First-principles data

MACE-MPA-0 (machine-learned potential) gives Ba2LaSbO6 in C2/m a formation energy of -2.78 eV per atom.
DFT-PBE predicts that Sc2TiSiO7 in No. 8 (remark: doubtful: it includes the strain energy of another functional's geometry) has a formation energy of -3.21 eV per atom.